Calculated properties

## Sn4GeSi7 (Pm, #6), biaxially strained by -1% in the (001) plane
PBE results
calculated direct band gap: 0.293 eV

## Sb2SeTe2, sheet, under an in-plane biaxial strain of +1.2%
LDA results
calculated direct band gap: 0.852 eV

## 10H-SiC (P3m1, #156), ε_[1-100] = -1%, uniaxial
RPBE+D3 results
calculated direct band gap: 3.168 eV
experimental value: unstrained SiC (3C, F-43m): smallest direct gap 6.0 eV (298 K)

## SiSSe (P3m1), on the lattice of GeSSe
LDA results
calculated direct band gap: 1.373 eV